Crystal & Symmetry & System & Theory & Remark & Result \\
\hline
In2GaAlS6 & P-6m2, No. 187 & P = 0.5 GPa & LAK & - & effective mass of electrons 0.21 mₑ \\
ordered Nb0.8Ta0.2N & P-6m2, No. 187 & - & PBEsol & - & density of states within about 0.2 eV of the Fermi energy 0.100 states/eV per atom \\
Ga2AlAs2Sb & I-4m2, No. 119 & (001) in-plane biaxial strain of -0.5% & PET-MAD-S 1.6 (machine-learned potential) & - & elastic strain energy 0.388 meV atom⁻¹; half-trace of the in-plane stress tensor (compression negative) -0.505 GPa \\
In8TeS3Se4 & P3m1 & -1% uniaxial strain along [1-100] & r2SCAN+D3(BJ) & - & average volume per atom 29 Å³ per atom \\
MnFe2Pt3 & P4/mmm & - & PET-OMat-S (machine-learned potential) & without LO-TO splitting & top zone-centre optical mode 241 cm^-1 \\
Pd3Au2InSn2 & Pmm2, No. 25 & - & PBEsol & - & density of states within about 0.2 eV of the Fermi energy 0.337 states/eV per atom \\
CoAuSi4 & R-3m, No. 166 & (10-10) in-plane biaxial strain of +1.6% & PBE & - & cell parameter a 3.884 angstrom; cell length c 21.19 angstrom; D_calc 6.529 g/cc; mean NN distance 2.364 angstrom; smallest first-neighbour distance of cobalt 2.298 angstrom; largest Co–ligand distance in the first coordination shell 2.387 angstrom \\
InGaAl2P4 & Cm & - & PET-MAD-S 1.6 (machine-learned potential) & - & average volume per atom 22 Å³ per atom \\
GeSSe & P3m1, No. 156 & - & PET-OMat-S+D3(BJ) (machine-learned potential) & - & Voigt–Reuss–Hill shear modulus 16.97 GPa; modulus of elasticity (Hill average) 44.09 GPa; elastic modulus C11 113.0 GPa; elastic modulus C12 44.49 GPa; elastic modulus C13 17.60 GPa; elastic modulus C33 28.90 GPa \\
zinc-blende GaN & - & - & PBEsol & - & energy difference ΔE with respect to the wurtzite phase 5.84 meV atom⁻¹ \\
CdZn3Te4 & Pm & - & PBEsol & - & D_calc 5.816 g/cc; mean NN distance 2.641 angstrom; cell parameter a 7.152 angstrom; b-axis lattice constant 4.338 angstrom; cell length c 7.537 angstrom; lattice parameter β (conventional cell) 90.03 deg \\
rock-salt TiN & Fm-3m, No. 225 & - & WC & - & density of states within about 0.2 eV of the Fermi energy 0.422 states/eV per atom; average Fermi velocity 7.065 10⁵ m/s \\